Simulation summary

Compound & Symmetry & System & Theory & Result \\
\hline
LiCu₂CoO₄ & P2/m, no. 10 & - & r²SCAN+U & atomic volume 8.9 Å³/atom \\
LaRh₂Sb₂ & P4/nmm, no. 129 & - & r2SCAN meta-GGA & maximum local magnetic moment 0.40 Bohr magnetons; net magnetization 0.00 T; modulus of the electron spin polarization P(EF) 0.0 %; energy gain of the FM state over the most stable alternative spin configuration 0.0 meV per magnetic atom \\
Re₂RuC & P6̄m2, no. 187 & - & r2SCAN meta-GGA & density 16.69 g/cm3; cohesive energy Ec 7.28 eV/atom; D(EF) 0.42 per eV per atom \\
Cs₂Mn₇As₄Te₂ & Pmm2, no. 25 & - & r²SCAN+rVV10 & atomic volume 25.8 Å³/atom \\
MoS₃ & Im3̄, no. 204 & - & DFT (PBE) & total magnetic moment per atom 0.00 Bohr magnetons per atom \\
Ba₃In₂S₅Cl₂ & Imm2, no. 44 & - & r²SCAN+rVV10 & density 4.03 g/cm3; ΔE vs. competing phases 84 meV/atom; cohesive energy Ec 4.37 eV/atom \\
Sr2SiSe4 & P21/m & - & DFT (PBE) & heat of formation -1.39 eV/atom \\
ZrTaOs₂ & Pm3̄m, no. 221 & - & r2SCAN meta-GGA & total magnetic moment per atom 0.00 Bohr magnetons per atom \\
CuZnAlCrSe4 & C2 & - & r²SCAN+rVV10 & atomic volume 22.2 Å³/atom \\
NaMnPO4·3H2O & P3 & - & r2SCAN meta-GGA & heat of formation -1.59 eV/atom \\
Li₂Cr₃OsO₈ & R3̄m, no. 166 & - & r2SCAN meta-GGA & density 5.63 g/cm3; ΔE vs. competing phases 2 meV/atom; cohesive energy Ec 5.28 eV/atom \\
MgBrCl & P2₁/c, no. 14 & - & DD-RSH-CAM with spin-orbit coupling & computed E_gap 7.91 eV \\
MgCu₂Ga & Fm3̄m, no. 225 & - & DFT (PBE) & heat of formation -0.14 eV/atom \\
Mn₃Ge₂O₅(OH)₄ & P31m, no. 157 & - & r²SCAN+rVV10 & atomic volume 11.1 Å³/atom \\
Sr₂CrRuO₆ & Cmc2₁, no. 36 & transition: Curie & r²SCAN linear response, Monte Carlo & Curie temperature from linear response 637 K \\
Li2Co(SO4)F2 & P-1 & - & r2SCAN meta-GGA & heat of formation -2.10 eV/atom \\
NaLiCoS₂ & P2₁/c, no. 14 & - & r2SCAN meta-GGA & atomic volume 17.9 Å³/atom \\
Pt₅Bi₄Te₂ & P3̄m1, no. 164 & no spin & r²SCAN+rVV10 & heat of formation -0.28 eV/atom \\
CsMgFeSe₃ & Cmcm, no. 63 & - & r²SCAN+rVV10 & atomic volume 27.8 Å³/atom \\
ScCr(BO3)2 & R-3 & - & HSE06 hybrid DFT & computed E_gap 4.59 eV \\
LiReOs₂ & Fm3̄m, no. 225 & - & r2SCAN meta-GGA & shear modulus 139 GPa; Young's modulus 362 GPa \\
TlSiTe₂ & P2₁/c, no. 14 & - & r2SCAN meta-GGA & density 5.52 g/cm3; cohesive energy Ec 3.07 eV/atom \\
GdBO₃ & P2₁/m, no. 11 & - & r2SCAN meta-GGA & heat of formation -3.26 eV/atom \\
PtVO4 & I41md & - & PBE+U & heat of formation -1.67 eV/atom \\